First-principles data

Formula, Space group, System, Method, Remark, Result
amorphous InGaZnO_x (In/Ga/Zn molar ratio 1/3/2), -, "Zn atom (neighbours O at 1.94, 1.94, 1.99 and 2.15 Å; nearest metal Ga at 2.98 Å), defect-free, quenched sample 8", r2SCAN, not checked against measurements; a learned potential made the glass, "ΔE_B(Zn 1s, initial state) with respect to the pristine-film Zn average 0.14 eV"
low-density amorphous InGaZnO4 (5.53 g/cm³), -, "O atom (neighbours Ga at 1.83 Å (which has 4 O), Ga at 1.85 Å (4 O), Zn at 2.06 Å (4 O)), defect-free, quenched sample 8, 1 eV broadening, energy scale calibrated to ZnO's measured peak", r2SCAN with half a core hole, not checked against measurements; a learned potential made the glass, "O K-edge absorption cross section at the 1st of 4 peaks 1.13 Mb; X-ray absorption cross-section σ at the 2nd of 4 O K-edge peaks 1.18 Mb; O K-edge NEXAFS cross section at the 3rd of 4 maxima 0.54 Mb; σ_peak (O K-edge, peak 4 of 4) 0.52 Mb"
alpha-Al2O3, R-3c, "Mg on Al's site next to interstitial Cu, charge +1, spin 1/2, about C1 symmetry, nucleus: O with 4 Al at 1.93 to 2.07 Å and 1 Cu at 1.95 Å, 1.95 Å from the atom with the most spin", r2SCAN on HSE06 geometries, in a test radical the isotropic part was over 25% off the all-electron value, isotropic ¹⁷O HFCC -37.5 MHz; anisotropic ¹⁷O hyperfine coupling constant b (A∥ = a + 2b) -17.0 MHz
AlGa3P4, No. 215, "Gd at the Al position (Gd_Al), an ordered alloy", HSE06, -, Gd–P nearest-neighbour bond length for charge 0 2.66 Å; displacement of Gd from the lattice site in charge state 0 0.04 Å